First-principles data

Task: estimate the r²SCAN+rVV10 result for the reaction aniline → C6H6N* + H* (by C-H scission) on bare W(110) (1.13 nm² cell).
Answer: Bader partial charge on the reacting W atom in the transition-state structure 0.33 e, Bader partial charge on the reacting C atom in the transition-state structure -0.46 e and Bader partial charge on the reacting H atom in the transition-state structure -0.14 e